{"compound": "ordered PbS0.5Te0.5", "space_group": "R-3m", "method": "HSEsol", "theoretical band gap [eV]": 0.93}
{"compound": "beta-GaSe", "space_group": "P63/mmc", "system": "-0.5% uniaxial strain along [0001]", "method": "SevenNet-0+D3(BJ) (machine-learned potential)", "energy relative to the unstrained cell [meV/atom]": 0.082, "uniaxial stress, positive in tension [GPa]": -0.213}
{"compound": "ClLiO2", "space_group": "Cmcm", "method": "HSE06+D3(BJ)", "theoretical band gap [eV]": 4.65}
{"compound": "nickel titanium silicide (Ni4TiSi3)", "space_group": "Cmm2", "method": "OFR2", "density of states within about 0.2 eV of the Fermi level [states/eV per atom]": 0.385}
{"compound": "barium digermanide (BaGe2)", "space_group": "P-3m1", "system": "on the lattice of BaSi2", "method": "DFT-PBEsol", "density of states within about 0.2 eV of the Fermi level [states/eV per atom]": 0.167, "mean Fermi velocity [10⁵ m/s]": 5.348}
{"compound": "intermetallic Ta5Mn4Rh", "space_group": "P4/mmm", "method": "MACE-MPA-0 (machine-learned potential)", "shear modulus (Hill average) [GPa]": 82.98, "Young's modulus (Hill average) [GPa]": 222.4, "elastic constant C11 [GPa]": 378.5, "elastic constant C12 [GPa]": 160.1, "elastic constant C13 [GPa]": 194.4, "elastic constant C33 [GPa]": 261.0}
{"compound": "C4NNb5", "space_group": "R-3m", "system": "at 2.5 GPa", "method": "r2SCAN+SOC", "density of states within about 0.2 eV of the Fermi level [states/eV per atom]": 0.368}
{"compound": "AsCdP", "space_group": "R3m", "method": "DFT-PBEsol", "elastic constant C44 [GPa]": 8.22, "Poisson's ratio (Hill average)": 0.395, "longitudinal speed of sound in a polycrystal [km/s]": 3.278, "transverse speed of sound in a polycrystal [km/s]": 1.364, "elastic Debye temperature [K]": 169.1}
{"compound": "CaMgMo2N6", "space_group": "P1", "system": "-1% biaxial strain in the (010) plane", "method": "vdW-DF", "remark": "doubtful: the gap is so narrow that the bands may be inverted", "electron effective mass [m_e]": 0.76}
{"compound": "B2 TiRu", "space_group": "Pm-3m", "system": "-0.75% uniaxial strain along [111]", "method": "DFT-r2SCAN", "lattice constant a [Å]": 3.067, "density [g/cm³]": 8.571, "mean distance to the nearest neighbour [Å]": 2.639, "shortest distance from Ru to its first shell of neighbours [Å]": 2.639, "longest distance from Ru to its first shell of neighbours [Å]": 2.662, "mean transverse strain [%]": 0.245, "experiment": "unstrained TiRu (CsCl type, Pm-3m): a = 3.06 Å"}
{"compound": "FeMn4Ni4Ru3Sn4", "space_group": "P-43m", "method": "DFT-PBEsol", "theoretical band gap [eV]": 0.00}
{"compound": "intermetallic IrCu6", "space_group": "R-3m", "system": "-0.5% uniaxial strain along [0001]", "method": "DFT-r2SCAN", "density of states within about 0.2 eV of the Fermi level [states/eV per atom]": 0.382, "energy relative to the unstrained cell [meV/atom]": 0.326, "uniaxial stress, positive in tension [GPa]": -1.451}
{"compound": "Ca2Se2Te", "space_group": "I4/mmm", "method": "DFT-r2SCAN", "electron effective mass [m_e]": 0.28}
{"compound": "LaBiAl2O6", "space_group": "P4/mmm", "method": "SevenNet-0 (machine-learned potential)", "volume [Å³/atom]": 10.9}
{"compound": "vanadium cobalt germanide (VCoGe2)", "space_group": "P4/nmm", "method": "SevenNet-l3i5 (machine-learned potential)", "volume [Å³/atom]": 14.1}
{"compound": "BN4Sc3", "space_group": "Imm2", "method": "revTPSS", "formation energy [eV/atom]": -1.19}